With transition-state theory on HSE06-D3(BJ)//r2SCAN+rVV10, we obtain for the reaction O-H* + Co(iPr-amd)2 → O-Co(iPr-amd)* + HiPr-amd (Co(iPr-amd)2 = bis(N,N'-diisopropylacetamidinato)cobalt) at a full inhibitor layer of (dimethylamino)trimethylsilane (bound by SiMe3(NMe2) + H* → SiC3H9* + C2H7N; 0.7 per nm²) on methylated amorphous SiO₂ with 2.8 × 10¹⁴ Si-CH₃/cm² and 1.4 × 10¹⁴ OH/cm² (SiOCH model) (1.45 nm² cell, gas at 10 Pa) (remark: not checked against measurements; from a constrained structure, not a true saddle; its electronic state is in doubt; one patch of a glass that a learned potential made; the slab may have a lower form; with estimated vibrations) a log₁₀ of the net reaction rate per surface site (s⁻¹) at 150 °C, side reactions ignored of -2.4, a log₁₀ of the net reaction rate per surface site (s⁻¹) at 250 °C, side reactions ignored of -1.9 and a log₁₀ of the net reaction rate per surface site (s⁻¹) at 350 °C, side reactions ignored of -2.0.
Calculations on the reaction O-[C3H9Si]* + Y(MeCp)3 → O-Y(MeCp)2* + [C3H9Si]MeCp (Y(MeCp)3 = tris(methylcyclopentadienyl)yttrium) at a full inhibitor layer of (dimethylamino)trimethylsilane (bound by SiMe3(NMe2) + H* → SiC3H9* + C2H7N; 2.5 per nm²), less one molecule per cell, on amorphous HfO₂ with 6.7×10¹⁴ OH/cm² (1.19 nm² cell, gas at 10 Pa) with transition-state theory on HSE06-D3(BJ)//r2SCAN+rVV10 (remark: not checked against measurements; a higher saddle may lie on the way; a spectator ligand has slipped on or left its metal; one patch of a glass that a learned potential made; with estimated vibrations) yield a log₁₀ of the net reaction rate per surface site (s⁻¹) at 150 °C, side reactions ignored of -33.4, a log₁₀ of the net reaction rate per surface site (s⁻¹) at 250 °C, side reactions ignored of -27.6 and a log₁₀ of the net reaction rate per surface site (s⁻¹) at 350 °C, side reactions ignored of -23.8.
Calculations on the reaction C4H9S* → C4H8 + SH* at a full inhibitor layer of butanethiol (bound by BuSH → C4H9S* + ½ H2; 6.1 per nm²) on clean W(110) surface (1.48 nm² cell) with transition-state theory on rev-vdW-DF2//r2SCAN+rVV10 (remark: r2SCAN+rVV10 missed its lab check on layers' densities and losses; the loss may only thin the layer; with estimated vibrations) yield a log₁₀ of the net reaction rate per surface site (s⁻¹) at 150 °C, side reactions ignored of -10.1, a log₁₀ of the net reaction rate per surface site (s⁻¹) at 250 °C, side reactions ignored of -5.7, a log₁₀ of the net reaction rate per surface site (s⁻¹) at 350 °C, side reactions ignored of -2.7 and a log₁₀ of the net reaction rate per surface site (s⁻¹) at 450 °C, side reactions ignored of -0.5.